Computed values

Si0.5Ge0.5(100)-(2×1) slab whose dimer atoms each carry one H, O atom (in ClOS; bonded to S, and to Si of the surface) of reacted SOCl2 (split into ClOS (on Si) and Cl (on Ge)), 0.82 nm⁻² coverage by r²SCAN ΔSCF on r²SCAN+rVV10 geometries (remark: not checked against measurements; one random arrangement of the alloy; other products may be lower) => O 1s core-level shift (CLS) from the line of O bound to S in gas-phase SOCl2 -2.25 eV, O 1s XPS shift due to initial-state effects, relative to S-bound O in SOCl2 vapor -0.41 eV, final-state component ΔE_final of the O 1s shift from O bonded to S in SOCl2 gas -1.84 eV
amorphous indium gallium oxide with an atomic In:Ga ratio of 1:1, O atom (neighbours Ga at 1.88 Å (which has 4 O), Ga at 2.05 Å (5 O), In at 2.27 Å (6 O), In at 2.44 Å (6 O); 3.56 Å from the defect) at interstitial H (charge -1; as H on metal; nearest metals In at 1.9 Å, In at 2.0 Å, Ga at 2.6 Å, In at 2.9 Å and Ga at 3.4 Å) by HSE06 ΔSCF on r²SCAN geometries (remark: not checked against measurements; a learned potential made the glass; usually not the lowest form at this charge; includes a lasting rearrangement of the glass; without the cell's charged background, about 0.2 eV higher per unit of positive charge) => O 1s chemical shift in binding energy, referenced to the average of all O sites in the defect-free film 0.15 eV
SiO2 on (001)-oriented Si0.75Ge0.25 strained to match the silicon lattice, O atom (bonded to 2 Si at 1.61 to 1.62 Å with an angle of 136°; 5.4 Å into the amorphous SiO2 from the interface) in a stack by HSE06 ΔSCF (remark: atoms' shifts narrowly missed their lab check; one small model of the interface; the alloy is an ordered stand-in) => O 1s XPS peak shift towards higher binding energy from the average position inside the amorphous SiO2 -0.03 eV
Si(100)-(2×1) slab with one OH at the same end of every dimer in a row and one H at the opposite end, O atom (bonded to C and Hf; accepting an H bond from O; one of 4 alike) of intact adsorbed Hf(OMe)4, 0.85 nm⁻² coverage by r²SCAN ΔSCF on r²SCAN+rVV10 geometries (remark: not checked against measurements) => O 1s BE shift (ref. O bound to C and Hf in Hf(OMe)4 vapor) -0.94 eV, initial-state part of the O 1s shift (relative to O bonded to C and Hf in gaseous Hf(OMe)4) 0.37 eV, final-state (screening) part of the O 1s shift (relative to O bonded to C and Hf in gaseous Hf(OMe)4) -1.31 eV
monoclinic GaInO4Zn (P2/m), Si replacing Ga next to Si replacing Ga, Ga and Zn ordered in rows, charge +2, atom: O with 1 Si at 1.66 Å, 1 Ga at 2.01 Å and 1 Zn at 2.12 Å, 1.7 Å from the defect by PBEsol ΔSCF on r²SCAN geometries (remark: such values missed their lab check) => ΔE_B(O 1s) relative to the same site in the perfect lattice 1.28 eV, O 1s core-level shift with respect to the site-averaged pristine bulk value 1.54 eV
amorphous ZrO2 film on amorphous Al2O3, O atom (bonded to 1 Al at 1.82 Å and 2 Zr at 2.05 to 2.18 Å; 1.7 Å from the defect's centre; 1.3 Å into the amorphous ZrO2 from the interface) at an O vacancy (charge +1; spin moment 1 μB; 1.7 Å into the amorphous ZrO2 from the interface) in a stack by r²SCAN ΔSCF on HSE06 geometries (remark: atoms' shifts narrowly missed their lab check; one small model of the interface; the mean of any spin-split line; includes a wider rearrangement of the stack; the carrier is trapped on other atoms nearby) => ΔE_B(O 1s) relative to the same atom in the defect-free system -0.21 eV
alpha-OSn (P4/nmm), Sn monovacancy, charge -2, atom: O with 3 Sn at 2.09 to 2.12 Å, 2.5 Å from the defect by PBEsol ΔSCF on r²SCAN geometries (remark: such values missed their lab check) => ΔBE(O 1s) vs. defect-free bulk -0.79 eV
Ru(0001)-(2×2) with 0.25 ML of O in hcp sites, O atom (bonded to C, and to Ru of the surface) of intact adsorbed COS, 0.99 nm⁻² coverage by r²SCAN ΔSCF on r²SCAN+rVV10 geometries (remark: not checked against measurements; partly dissociated, with a bond stretched by over 18%; at best metastable, as a reacted form is lower) => O 1s XPS chemical shift referenced to O bonded to C in the free COS molecule after addition of the adsorbate-free surface's work function -4.71 eV, O 1s initial-state shift vs. C-bound O in COS(g), adsorbate-free surface work function added -0.83 eV, O 1s BE shift due to final-state effects, referenced to O bound to C in COS vapor (WF of the adsorbate-free surface added to the BE) -3.88 eV
a-InGaZnO (In:Ga:Zn = 2:1:2), O atom (neighbours Ga at 1.85 Å (which has 4 O), Ga at 1.93 Å (5 O), In at 2.23 Å (5 O); 2.57 Å from the defect) at an O vacancy (charge 0; the missing O was bonded to 1 In, 1 Ga and 1 Zn; nearest metals Zn at 1.7 Å, In at 1.8 Å, Ga at 2.4 Å, Zn at 2.9 Å and In at 3.2 Å) by HSE06 ΔSCF on r²SCAN geometries (remark: not checked against measurements; a learned potential made the glass) => O 1s chemical shift in binding energy, referenced to the average of all O sites in the defect-free film 0.06 eV
a-InGaZnO (In:Ga:Zn = 5:1:6), O atom (of a hydroxyl; neighbours In at 2.13 Å (which has 5 O), In at 2.21 Å (5 O), In at 2.47 Å (6 O); H at 1.006 Å; 1.01 Å from the defect) at an O vacancy holding two H (charge +2; as one H on metal and a hydroxyl; the missing O was bonded to 3 In; nearest metals In at 2.0 Å, In at 2.3 Å, In at 2.6 Å, In at 2.9 Å and In at 3.3 Å) by HSE06 ΔSCF on r²SCAN geometries (remark: a learned potential made the glass; without the cell's charged background, about 0.2 eV higher per unit of positive charge) => O 1s chemical shift in binding energy, referenced to the average of all O sites in the defect-free film 1.75 eV
bare C54-TiSi2(001), O atom (bonded to Ru, and to Si and Ti of the surface; one of 2 alike) of intact adsorbed RuO4, coverage 0.64 per nm² by PBEsol ΔSCF on r²SCAN+rVV10 geometries (remark: not checked against measurements; the thin slab distorts; the surface is metastable, as it has a lower form; partly dissociated, with a bond stretched by over 18%; at best metastable, as a reacted form is lower; a bond of the surface opens) => O 1s XPS chemical shift referenced to O bonded to Ru in the free RuO4 molecule after addition of the adsorbate-free surface's work function -5.04 eV
a-InGaZnO (In:Ga:Zn = 3:1:2), O atom (of a hydroxyl; neighbours Zn at 2.08 Å (which has 4 O), In at 2.24 Å (6 O), In at 2.24 Å (5 O); H at 0.971 Å; 0.97 Å from the defect) at interstitial H (charge -1; as a hydroxyl; nearest metals Zn at 2.4 Å, Zn at 2.4 Å, In at 2.6 Å, In at 2.7 Å and In at 2.9 Å) by HSE06 ΔSCF on r²SCAN geometries (remark: a learned potential made the glass; the structure isn't a minimum in HSE06; it may ionize in a larger cell; metals trap two of the electrons, and in HSE06 such forms are almost never as stable as charge +1; includes a lasting rearrangement of the glass; without the cell's charged background, about 0.2 eV higher per unit of positive charge) => O 1s chemical shift in binding energy, referenced to the average of all O sites in the defect-free film 1.42 eV
clean NiAl(110), O atom (bonded to C; one of 4 alike) of intact adsorbed Mo(CO)6, 1.08 nm⁻² coverage by PBEsol ΔSCF on r²SCAN+rVV10 geometries (remark: not checked against measurements; at best metastable, as a reacted form is lower) => core-level shift (CLS) of O 1s, after addition of the surface's pre-adsorption work function, with respect to O bound to C in the free hexacarbonylmolybdenum(0) molecule -2.24 eV
bare m-ZrO2(-111) surface, O atom (bonded to C, and to Zr of the surface; accepting an H bond from O) of intact adsorbed acetylacetone (enol), 0.75 nm⁻² coverage by r²SCAN ΔSCF on r²SCAN+rVV10 geometries (remark: not checked against measurements; at best metastable, as a reacted form is lower) => O 1s XPS chemical shift from O bound to C in gas-phase acetylacetone (Hacac) -1.27 eV, initial-state part of the O 1s shift (relative to O bonded to C in gaseous Hacac) 0.19 eV, final-state (screening) part of the O 1s shift (relative to O bonded to C in gaseous Hacac) -1.46 eV
SiO2/Ge(001) interface, O atom (bonded to 2 Si at 1.62 to 1.63 Å with an angle of 142°; 5.1 Å into the amorphous SiO2 from the interface) in a stack by r²SCAN ΔSCF on HSE06 geometries (remark: atoms' shifts narrowly missed their lab check; one small model of the interface) => O 1s XPS peak shift towards higher binding energy from the average position inside the amorphous SiO2 0.11 eV
a-InGaZnO (In:Ga:Zn = 5:1:3), O atom (neighbours In at 2.08 Å (which has 5 O), In at 2.16 Å (6 O), In at 2.19 Å (5 O), In at 2.33 Å (6 O); 2.54 Å from the defect) at an O vacancy (charge 0; the missing O was bonded to 3 In and 1 Zn; nearest metals Zn at 1.6 Å, In at 2.0 Å, In at 2.2 Å, In at 2.4 Å and In at 3.6 Å) by r²SCAN ΔSCF (remark: not checked against measurements; a learned potential made the glass; it may ionize in a larger cell) => O 1s chemical shift in binding energy, referenced to the average of all O sites in the defect-free film 0.03 eV